Calculated properties

| Compound | Symmetry | Case | Theory | Remark | σp(T = 300 K) for direct multiphonon capture of a hole at a defect of charge -1 [cm²] |
|---|---|---|---|---|---|
| monoclinic HfO2 | P21/c | interstitial F, net spin 1 μB at charge 0 and 0 μB at charge -1, in a metastable form at charge 0 | HISS + one-dimensional multiphonon theory with HSE06 coupling | the host also self-traps holes; from an extrapolated curve; near or past the s-wave limit, so it only shows fast capture; such values missed their lab check badly, and real capture can be far faster | 2.2e-13 |